Simulation summary

gas-phase reaction between Si(CH3)4 and NH2 yielding Si(CH2)(CH3)3 and NH3 by abstraction | ωB97X-D3(BJ) | ΔS_r(T = 298 K, P = 1 bar) 30.6 J/(mol K) | vibrational zero-point term in Δ_rH 3.7 kJ/mol